Calculated properties

Fe3 Sn1, slab model of the (0001) surface, around 8 Å in thickness
functional: PBEsol
lattice constant a: 5.351 Å
mean distance to the nearest neighbour: 2.498 Å
height between the outermost atoms: 6.966 Å

RhAl3 [P4/mmm], (110) surface, 8.0 Å film
functional: WC
density of states within about 0.2 eV of the Fermi level: 0.546 states/eV per atom